amorphous Al2O3 surface bearing 7.2 OH groups per nm², reaction C8H11O3Si* + H* → C8H12O3Si at a full inhibitor layer of trimethoxy(phenyl)silane (bound by SiPh(OMe)3 + H* → SiC8H11O2* + CH4O; 1.8 per nm²), A = 1.11 nm² per cell by transition-state theory on r2SCAN+rVV10 (remark: this method missed its lab check on layers' densities and losses; one patch of a glass that a learned potential made; the slab has a lower form) -> base-10 logarithm of the product desorption rate constant in s⁻¹ at 250 °C 7.3